First-principles data

With PET-OMat-S (machine-learned potential), we obtain for Al3P2As [I-4m2, no. 119] a B_0 of 77 GPa.
Calculations on InBN2 [P-4m2, no. 115] with MS2 yield a directional harmonic mean hole mass ⟨1/m_h*⟩⁻¹ of 0.309 m0.
With HSE, we obtain for Zn5STe4 [I-4, no. 82] a B_0 of 52 GPa.
Calculations on SrMn2H6 [P6/mmm, no. 191] with r²SCAN yield an average volume per atom of 10.2 Å3/atom.
With r²SCAN, we obtain for Rb2VCl3F [Immm, no. 71] (uniaxial strain ε = +0.8% along [001]) (remark: not the ground state) a largest single-site spin moment (m_max) of 2.408 Bohr magnetons, an elastic strain energy of 0.235 meV per atom and a uniaxial stress σ (positive in tension) of 0.373 GPa.
Calculations on BaSiN2 [I-42d, no. 122] with r²SCAN (remark: without LO-TO splitting) yield a highest phonon wavenumber at q = 0 (without LO–TO splitting) of 996 cm-1.
Calculations on YNi2Al [P4/mmm, no. 123] with optB86b-vdW (remark: doubtful: it includes the strain energy of another functional's geometry) yield an E_f of -0.44 eV atom⁻¹.
Calculations on CdHg3Se2STe [Cm, no. 8] with LDA (remark: doubtful: it includes the strain energy of another functional's geometry) yield an E_f of -0.27 eV atom⁻¹.